First-principles data

A defect pair of substitutional Zr on the Hf site and substitutional C on the O site in monoclinic HfO$_{2}$ (charge +3, spin 1/2, on the O site with 3 Hf at a mean 2.08 Å, about C1 symmetry, nucleus: Hf with 7 O at 2.07 to 2.20 Å, 2.91 Å from the atom with the most spin) was studied in r²SCAN on HSE06 geometries (remark: the isotropic part lacks core polarization), where its ¹⁷⁷Hf Fermi contact hyperfine interaction equals 15.0 MHz and its ¹⁷⁷Hf anisotropic hyperfine parameter b (A∥ = a + 2b) equals 1.67 MHz.